Simulation summary

| Formula | Symmetry | System | Method | Result |
|---|---|---|---|---|
| Al3Sc | Pm-3m | randomly placed Nb atoms on Sc sites, 2.9 per 100 lattice sites, or 12% of the Sc sites | PBEsol | minimum Nb–Nb nearest-neighbor distance 4.05 Å; d_min(Nb–Sc) 4.02 Å; d_min(Nb–Al) 2.82 Å; minimum Sc–Sc nearest-neighbor distance 4.02 Å; d_min(Sc–Al) 2.85 Å; minimum Al–Al nearest-neighbor distance 2.81 Å |
| cubic Ir | Fm3̄m | random substitution of iridium by niobium, 5.8 defects per 100 lattice sites | PBEsol | minimum Nb–Nb nearest-neighbor distance 2.86 Å; d_min(Nb–Ir) 2.62 Å; minimum Ir–Ir nearest-neighbor distance 2.65 Å |